Computed values

Task: estimate the Quantum ESPRESSO (PBE, charged gate) result for the CH₃-terminated Ge₂ slab with an H-passivated back side at +1.5% strain and a sheet hole concentration of 8.5×10¹² cm⁻².
Answer: Stark shift of Eg 10 meV, VG 0.0710 V and gate-stack CET 1.70 nm